DFT (LDA) gives a selenium-on-tellurium substitution (Se_Te) (next to 3 Ag and 1 Te) in Ag2Te2S (space group P-1) (on 1 of 12 sublattice sites) a density of electronic states g(E) within roughly 0.4 eV on either side of the Fermi level of 0.393 states/eV per atom.